Computed values

intermetallic Ti2NbMn (P4/mmm, no. 123) by r2SCAN → K0 158 GPa
Na4Be(NH2)6 (Fdd2, no. 43) by r2SCAN → mean atoms-in-molecules (AIM) charge on Na 0.86 e, mean atoms-in-molecules (AIM) charge on Be 1.72 e, mean atoms-in-molecules (AIM) charge on N -1.46 e, mean atoms-in-molecules (AIM) charge on H 0.30 e
LaCeO2Br2 (P4mm, no. 99) by r2SCAN+rVV10 → E above hull 1 meV per atom, crystal binding energy relative to isolated atoms 6.15 eV atom⁻¹, density 6.22 g cm⁻³
PbCdCoO4 (Imma) by r2SCAN+U → average volume per atom 13.5 Å3/atom
CaIrSi (calcium iridium silicide) (Pnma, no. 62) by r2SCAN (remark: metallic, and in good metals electrons carry most of the heat) → B/G ratio 2.11, longitudinal wave velocity 5.02 km s⁻¹, vt 2.70 km s⁻¹, average sound velocity 3.02 km s⁻¹, Debye temperature TD 344 K, minimal lattice thermal conductivity (k_min) 0.85 W/(m K)
C16H18CuO10 (P-1) by r2SCAN+rVV10 → site-projected magnetic moment of Cu 0.69 μB
FePt3Cu (C2/c) by r2SCAN → magnetic moment per atom 0.82 μB/atom
BaAgZnBi2 (I-4m2) by r2SCAN+rVV10 → unscreened plasma frequency 3.67 eV, root-mean-square Fermi velocity 6.54 ×10⁵ m/s, interconnect figure of merit ρλ 25.3 ×10⁻¹⁶ Ω m², lowest plasma frequency ωp 3.11 eV, maximum plasma energy ħω_p 4.59 eV, ρλ along the most favorable axis 18.1 ×10⁻¹⁶ Ω m²
Sr2CmNbO6 (P21/c, no. 14) by r2SCAN → abs(CQ) for Nb 13.4 MHz, Nb NQR frequency ν_NQR (highest line) 2.13 MHz
intermetallic Mg9InBi2 (P4/mmm, no. 123) by r2SCAN → mean atoms-in-molecules (AIM) charge on Mg 1.03 e, mean atoms-in-molecules (AIM) charge on In -3.83 e, mean atoms-in-molecules (AIM) charge on Bi -2.70 e
C8H6O4 (P-1, no. 2) by r2SCAN+rVV10 → 2p orbital population per C atom (occupied states) 2.5, VBM-referenced center of mass of the occupied C 2p partial DOS -5.72 eV, 1s orbital population per H atom (occupied states) 0.6, VBM-referenced center of mass of the occupied H 1s partial DOS -6.52 eV, 2p orbital population per O atom (occupied states) 4.4, VBM-referenced center of mass of the occupied O 2p partial DOS -5.08 eV
intermetallic ScCoGa2 (Cmcm, no. 63) by r2SCAN → 400–700 nm absorption cross section per volume of a sphere in water in the small-particle limit 16 μm²/μm³, 700–1350 nm absorption cross section per volume of a sphere in water in the small-particle limit 6.3 μm²/μm³